First-principles data

crystal	space group	case	theory	remark	result
SnGe	F-43m	at 1 GPa	DFT (LDA)	without LO-TO splitting	maximum zone-center phonon frequency (no LO-TO splitting) 244 cm⁻¹
Au3AsS3	R3c	-	DFT-PBEsol	-	formation energy from the elements -0.05 eV/atom
PtNiGeSi	Pmn21	+0.75% shear strain between [100] and [010]	DFT-PBEsol	-	mean nearest-neighbour (NN) spacing 2.365 angstrom; min. Si–1NN distance 2.330 angstrom; distance from Si to its farthest first-shell neighbor 2.850 angstrom
ordered GaSe0.5S0.5	-	freestanding sheet, +3% biaxial strain in its plane	DFT-PBE	doubtful	ionization energy 5.77 eV
intermetallic PdCu3InBi	P-6m2	at 2 GPa	DFT (r2SCAN)	doubtful	DOS within ~0.2 eV of EF 0.314 states/eV per atom
Bi4AsO4Br	C2/m	-3% biaxial strain in the (001) plane, other dimensions held	SevenNet-l3i5 (machine-learned potential)	-	E(ε) − E(0) 13.49 meV/atom; average of the two in-plane principal stresses (tension taken as positive) -3.801 GPa
molybdenum monoboride	I4_1/amd	-3.6% biaxial strain in the (110) plane	PET-OMAD-S (machine-learned potential)	-	E(ε) − E(0) 57.22 meV/atom; average of the two in-plane principal stresses (tension taken as positive) -27.31 GPa
ordered InAs0.25Sb0.75	P3m1	-	PBE+D3(BJ)	-	DOS within ~0.2 eV of EF 0.041 states/eV per atom
ordered W0.5Mo0.5Te2	P-6m2	-	rev-vdW-DF2	-	volume 25.6 Å^3/atom
Sr2CP2Cl2	C2/m	-	DFT (LDA)	-	volume 25.2 Å^3/atom
lanthanum zirconium oxide (La4Zr3O12)	R-3	-1.6% biaxial strain in the (10-10) plane	DFT-PBE	doubtful	harmonic mean of the directional hole effective masses 1.160 mₑ
MoNiSi4	R-3m	at 2.5 GPa	DFT-PBEsol	-	volume 14.0 Å^3/atom